{"compound": "ZnBe3Se4 (zinc beryllium selenide)", "space_group": "P-43m", "method": "r²SCAN+rVV10", "formation energy [eV atom⁻¹]": -0.89}
{"compound": "TeSe3", "space_group": "P3_121", "method": "r²SCAN", "magnetization M [μB per atom]": 0.00}
{"compound": "RhSn", "space_group": "P213", "system": "(201) surface", "method": "r²SCAN", "surface formation energy [J m⁻²]": 1.18}
{"compound": "ReOs3B4 (rhenium osmium boride)", "space_group": "P-6m2", "method": "r²SCAN", "formation energy [eV atom⁻¹]": -0.29}